Computed values

Calculations on CdTiO3 in R3c with MACE-MPA-0 (machine-learned potential) yield a formation energy of -2.38 eV per atom. In experiments on CdTiO3 (phase not stated), the formation enthalpy is -1231 kJ/mol (298 K). With MACE-MPA-0 (machine-learned potential), we obtain for tetragonal ordered ZnI0.5Br1.5 in P-4m2 a formation energy of -0.38 eV per atom.